Computed values

crystal  space group  theory  result
Zr16Cd5Ga5N8  R3m  DFT (r2SCAN)  theoretical E_gap 0.00 eV
InBiBa2Se5  Cmc21, No. 36  r²SCAN+rVV10  formation energy from the elements -1.45 eV/atom